DFT results

Al2 Ga1 In1 O6 in R3, #146
functional: GGA-PBEsol
static k value: 13.0

InAlSe3 in R32, (10-10) surface, 5.9 Å film
functional: GGA-PBE
surface formation energy: 0.06 J/m2

TaMn in Cmmm, (100) surface, 11.1 Å film
functional: PW91
remark: doubtful
net magnetic moment μ: 0.70 μB per atom

Al1 Ga1 In2 O6 in P-6m2, #187
functional: HSE06@PBE
calculated max. energy gap near EF: 3.751 eV
calculated HOMO-LUMO gap: 3.751 eV

1T-HfS2, ultrathin sheet, 1L nanosheet
functional: HSE06@PBE
ionisation energy: 6.89 eV

ordered AlP0.5As0.5 in R3m, #160
functional: GGA-PBE
aggregate shear-wave velocity VS: 3.803 km/s
ΘD (elastic): 447.9 K

In3AlN4 in Pm
functional: PET-MAD-S 1.6 (machine-learned potential)
mean atomic volume: 14.1 Å³/atom

Ga2TeSe in R3m, sheet, 3 layers
functional: PBE+D3(BJ)
remark: doubtful
ionisation energy: 4.50 eV